First-principles data

Task: estimate the DFT-LDA result for a freestanding sheet of Janus PtSSe (2L) (remark: doubtful).
Answer: electron affinity χ 5.52 eV

Task: estimate the PBE+D3(BJ) result for WNbS$_4$ [No. 187].
Answer: unit-cell parameter a 3.225 angstrom and cell parameter along the c axis 11.99 angstrom

Task: estimate the PW91 result for GeSi$_5$(11$\bar{2}$0) [No. 156] (H-capped slab of thickness 7.8 Å) (remark: doubtful: it includes the strain energy of another functional's geometry).
Answer: excess energy per unit surface area vs. the bulk and free H$_2$ molecules 0.105 J m-2

Task: estimate the SevenNet-l3i5 (machine-learned potential) result for a neutral Hf vacancy in HfMo2 [Fd-3m] (24-atom cell, Hf-rich).
Answer: formation enthalpy 3.69 eV

Task: estimate the LAK result for MoNbAs$_4$ [No. 1].
Answer: theoretical bandgap 0.00 eV

Task: estimate the DFT (PBE) result for $\mathrm{N_{i}}^{×}$ in rutile-type ZrO$_2$ (24-site supercell).
Answer: total magnetization of the cell 1 μB and largest local magnetic moment (spin contribution) 0.441 μB

Task: estimate the PBE0@PBE result for hexagonal BaCl$_2$(10$\bar{1}$0) (13.8 Å slab).
Answer: theoretical bandgap 6.85 eV

Task: estimate the hybrid DFT (HSE06) result for the (10-10) surface of Na2ThF6 [P-62m] (10.4 Å film).
Answer: theoretical smallest valence-to-conduction band gap at the same k-point 8.652 eV